Simulation summary

With r²SCAN+rVV10, we obtain for a C atom (in C2H5OZn; bonded to 3 H and C) of the adsorbed product of the step O-ZnEt* + N2O → O-Zn(OEt)* + N2 (earlier: ZnEt2 binds at O-H and loses Et as C2H6) on hydroxylated wz-ZnO(0001) (5.6 μ-OH nm⁻²) (0.92 nm⁻² coverage) (remark: the slab has an unscreened polarization field; the product may have lower forms) a shortest C-H bond distance of 1.09 angstrom, a longest C-H bond distance of 1.10 angstrom, a bond distance R(C–C) of 1.53 angstrom and a z coordinate relative to the highest non-hydrogen atom of the slab without adsorbate of 1.8 angstrom.

With r²SCAN+rVV10, we obtain for a C atom (in C8H20HfN2; bonded to 2 H, N and C; C-N 1.45 Å, C-C 1.53 Å) of the adsorbed product of the step O-Hf(NEt2)3* + H → O-Hf(NEt2)2* + HNEt2 (earlier: Hf(NEt2)4 binds at O-H and loses NEt2 as HNEt2) on α-cristobalite SiO<sub>2</sub>(101) surface with 4.9 single silanol groups per nm² (0.61 nm⁻² coverage) (remark: the product may have lower forms) a shortest C-H bond distance of 1.10 angstrom, a longest C-H bond distance of 1.12 angstrom and a z coordinate relative to the highest non-hydrogen atom of the slab without adsorbate of 3.3 angstrom.

Calculations on a C atom (in C4H10AlO; bonded to 3 H and C; 0.6 Å above the adsorbate-free surface's top heavy atom) of the adsorbed product of the step O-H* + AlMe2(OiPr) → O-AlMe(OiPr)* + CH4 on chlorinated α-Al<sub>2</sub>O<sub>3</sub>(0001), with 5.1 terminal Cl and 5.1 bridging OH per nm² (0.73 nm⁻² coverage) with r²SCAN+rVV10 (remark: the product may have lower forms) yield a shortest C-H bond distance of 1.09 angstrom, a longest C-H bond distance of 1.10 angstrom and a bond distance R(C–C) of 1.51 angstrom.

Calculations on a C atom (bonded to 2 H, N and C; one of 3 alike) of intact adsorbed NEt3 on bare W(110) (coverage 0.88 per nm²) with r²SCAN+rVV10 yield a shortest C-H bond distance of 1.09 angstrom, a longest C-H bond distance of 1.11 angstrom, a C–N bond length of 1.50 angstrom, a bond distance R(C–C) of 1.52 angstrom and a z coordinate relative to the highest non-hydrogen atom of the slab without adsorbate of 3.0 angstrom.

Calculations on a C atom (bonded to 3 H and N; one of 2 alike) of intact adsorbed HNMe2 on hydroxylated monoclinic ZrO<sub>2</sub>(-111) surface (4.5 bridging OH/nm²) (0.75 nm⁻² coverage) with r²SCAN+rVV10 yield a shortest C-H bond distance of 1.09 angstrom, a longest C-H bond distance of 1.10 angstrom, a C–N bond length of 1.47 angstrom and a z coordinate relative to the highest non-hydrogen atom of the slab without adsorbate of 1.5 angstrom.

Calculations on a C atom (in C4H10Ga; bonded to 2 H, C and Ga; one of 2 alike) of reacted GaEt3 (split into C4H10Ga (on As) and C2H5 (on Ga)) on bare GaAs(110) (coverage 0.74 per nm²) with r²SCAN+rVV10 (remark: other products may be lower) yield a shortest C-H bond distance of 1.09 angstrom, a longest C-H bond distance of 1.10 angstrom, a bond distance R(C–C) of 1.52 angstrom, a C–Ga bond length of 1.98 angstrom and a z coordinate relative to the highest non-hydrogen atom of the slab without adsorbate of 2.9 angstrom.

Calculations on a C atom (in C2H6Al; bonded to 3 H and Al) of reacted AlMe3 (split into C2H6Al (on Ga and O) and CH3 (on Ga)) on bare β-Ga2O3(010) (coverage 0.73 per nm²) with r²SCAN+rVV10 (remark: the surface is metastable, as it has a lower form; other products may be lower) yield a shortest C-H bond distance of 1.09 angstrom, a longest C-H bond distance of 1.10 angstrom, a C–Al bond length of 1.93 angstrom and a z coordinate relative to the highest non-hydrogen atom of the slab without adsorbate of 2.8 angstrom.